[r2SCAN] GaAu3Mg2 (P-3m1): energy of formation = -0.45 eV/atom
[r²SCAN+rVV10] KLaW2O8 (C2/m): energy of formation = -2.81 eV/atom
[r²SCAN+rVV10] GaScO3 (C2/m): energy of formation = -3.02 eV/atom
[r²SCAN+U] Mo16SnMg7O32 (I-42m): energy of formation = -2.18 eV/atom
[r²SCAN+rVV10] Ga5NiSc (P4/mmm): energy of formation = -0.48 eV/atom
[r²SCAN+rVV10] Y2EuO4 (Fd-3m): energy of formation = -3.65 eV/atom
[r2SCAN] Cu3La (P63/mmc): energy of formation = -0.08 eV/atom
[HSE06] orthorhombic CdP2: energy of formation = -0.20 eV/atom
[r²SCAN+U] Sr3ZnV12O32 (Cm): energy of formation = -2.52 eV/atom
[PBEsol] WTi3C4 (R-3m): energy of formation = -0.71 eV/atom
[r²SCAN+rVV10] La4Ga2O (I4/mmm): energy of formation = -1.24 eV/atom
[r2SCAN] AlTa3B8 (P6/mmm): energy of formation = -0.49 eV/atom
[r2SCAN] CuGeO3 (P21/c): energy of formation = -1.32 eV/atom
[r²SCAN+U] CoMnSb2O6 (C2/c): energy of formation = -1.47 eV/atom
[r2SCAN] cubic Pr2O3: energy of formation = -3.58 eV/atom; vs lab value: formation enthalpy -432.5 kcal/mol (cubic, 298 K)
[r2SCAN] YMgCu4 (F-43m): energy of formation = -0.23 eV/atom